Compound & Space group & System & expt. & Functional & Remark & Result \\
\hline
IrIn2 & Fddd & -1.6% (010) biaxial strain & - & PBE & - & electronic density of states near the Fermi level (within about 0.4 eV) 0.529 states/eV per atom; strain-induced change in total energy 6.483 meV/atom; average in-plane stress (tensile positive) -3.175 GPa \\
ThCoSn4 & Cmcm & - & - & AM05 & - & electronic density of states near the Fermi level (within about 0.4 eV) 0.638 states/eV per atom \\
Hf2ZrNbO8 & P-4m2 & +1% (110) biaxial strain & - & rev-vdW-DF2 & doubtful & electronic density of states near the Fermi level (within about 0.4 eV) 0.260 states/eV per atom \\
WTi3O8 & C222 & - & - & PW91 & doubtful: the average over energy may be far from the value at the Fermi level itself, and can even change the other way & electronic density of states near the Fermi level (within about 0.4 eV) 0.480 states/eV per atom; spin polarization around the Fermi energy 47.16 % \\
Si8C7Ge & Pm & +2.4% [001] uniaxial strain, lateral dimensions fixed & - & PBE & - & electronic density of states near the Fermi level (within about 0.4 eV) 0.080 states/eV per atom; strain-induced change in total energy 7.484 meV/atom; applied uniaxial stress (σ > 0 for tension) 9.035 GPa \\
Ta2Al3C4 & P63/mmc & 10 GPa & - & SCAN & - & electronic density of states near the Fermi level (within about 0.4 eV) 0.124 states/eV per atom \\
MnFePtNi9 & P4mm & +2% biaxial strain in the (110) plane & - & r2SCAN & - & electronic density of states near the Fermi level (within about 0.4 eV) 0.841 states/eV per atom; spin polarization around the Fermi energy -61.22 %; maximum site-projected spin moment 3.742 μ_B \\
Nb3MoO8 & C222 & +1.5% [001] uniaxial strain, lateral dimensions fixed & - & PBEsol & - & electronic density of states near the Fermi level (within about 0.4 eV) 0.164 states/eV per atom; strain-induced change in total energy 2.739 meV/atom; applied uniaxial stress (σ > 0 for tension) 5.615 GPa \\
SnIn & Imma & - & - & PBE & doubtful: the k-mesh, or the interpolation on it, may be too coarse & electronic density of states near the Fermi level (within about 0.4 eV) 0.485 states/eV per atom \\
CrFePtPd & Pmm2 & - & - & LDA & - & electronic density of states near the Fermi level (within about 0.4 eV) 1.009 states/eV per atom; maximum site-projected spin moment 2.741 μ_B \\
CuMnSb & I-4m2 & - & CuMnSb (cubic, F-43m): ordered moment 3.9 μB (for Mn, 4.2 K) & r2SCAN & - & electronic density of states near the Fermi level (within about 0.4 eV) 0.177 states/eV per atom; maximum site-projected spin moment 4.195 μ_B \\
Cr4GeS8 & F-43m & same cell size and shape as V4GeS8 & - & PBE & doubtful & electronic density of states near the Fermi level (within about 0.4 eV) 0.306 states/eV per atom; spin polarization around the Fermi energy 40.68 % \\
PbSiCSn & P3m1 & 8 GPa & - & LDA & - & electronic density of states near the Fermi level (within about 0.4 eV) 0.333 states/eV per atom \\
Zr3Mo3CN5 & P3m1 & - & - & AM05 & - & electronic density of states near the Fermi level (within about 0.4 eV) 0.537 states/eV per atom \\
MoNbN2 & P321 & - & - & LDA & - & electronic density of states near the Fermi level (within about 0.4 eV) 0.533 states/eV per atom \\
B2NP & P3m1 & 2 GPa & - & r2SCAN+D3(BJ) & - & electronic density of states near the Fermi level (within about 0.4 eV) 0.212 states/eV per atom \\
Cs6CuZnCl10 & I-42m & - & - & PBEsol & doubtful & electronic density of states near the Fermi level (within about 0.4 eV) 0.265 states/eV per atom; spin polarization around the Fermi energy -58.68 % \\
TaWMo2N2 & P21/m & uniaxial strain ∥ [100]: +3% & - & PBE & - & electronic density of states near the Fermi level (within about 0.4 eV) 0.334 states/eV per atom \\
CaCdSn6S8 & P-42m & same cell size and shape as CaCdZn6S8 & - & r2SCAN & - & electronic density of states near the Fermi level (within about 0.4 eV) 0.437 states/eV per atom \\
Co7PtPd6 & P4/mmm & 4 GPa & - & PBEsol & - & electronic density of states near the Fermi level (within about 0.4 eV) 1.203 states/eV per atom; spin polarization around the Fermi energy -70.34 %; maximum site-projected spin moment 1.859 μ_B \\
Hf2WMo3N6 & P3m1 & 3 GPa & - & PBEsol & - & electronic density of states near the Fermi level (within about 0.4 eV) 0.383 states/eV per atom \\
WCr3O8 & Pm & -1.5% (001) biaxial strain & - & optB88-vdW & - & electronic density of states near the Fermi level (within about 0.4 eV) 0.334 states/eV per atom; spin polarization around the Fermi energy 78.12 %; maximum site-projected spin moment 2.550 μ_B \\
ZrCo6Ge3Si3 & P-6m2 & - & - & PBEsol & - & electronic density of states near the Fermi level (within about 0.4 eV) 0.679 states/eV per atom \\
TaNb3Se8 & Cmmm & - & - & PBEsol & - & electronic density of states near the Fermi level (within about 0.4 eV) 0.589 states/eV per atom \\
Hf5Zr2C7 & I4/mmm & - & - & PBEsol & - & electronic density of states near the Fermi level (within about 0.4 eV) 0.151 states/eV per atom \\
TaVN2 & P-6 & - & - & vdW-DF-cx & - & electronic density of states near the Fermi level (within about 0.4 eV) 0.237 states/eV per atom \\
MgCr4Se8 & R3m & - & - & r2SCAN & - & electronic density of states near the Fermi level (within about 0.4 eV) 0.356 states/eV per atom; spin polarization around the Fermi energy 60.81 %; maximum site-projected spin moment 3.101 μ_B \\
TlBi & P4/mmm & - & - & PBE+D3 & - & electronic density of states near the Fermi level (within about 0.4 eV) 0.518 states/eV per atom; highest phonon frequency at q = 0 for the cell used in the calculation 69.24 1/cm \\
TaReS4 & P-3m1 & 6 GPa & - & PBE+D3(BJ) & - & electronic density of states near the Fermi level (within about 0.4 eV) 0.685 states/eV per atom \\
Nb3MnSe6 & P6322 & - & - & PBEsol & - & electronic density of states near the Fermi level (within about 0.4 eV) 0.376 states/eV per atom; spin polarization around the Fermi energy 46.94 %; maximum site-projected spin moment 3.685 μ_B \\
MnTi2O4 spinel & - & - & - & PBEsol & - & electronic density of states near the Fermi level (within about 0.4 eV) 0.518 states/eV per atom; spin polarization around the Fermi energy -33.94 %; maximum site-projected spin moment 4.076 μ_B \\
Ni4Ag5Sn3 & P3m1 & 1.5 GPa & - & PBEsol & - & electronic density of states near the Fermi level (within about 0.4 eV) 0.518 states/eV per atom \\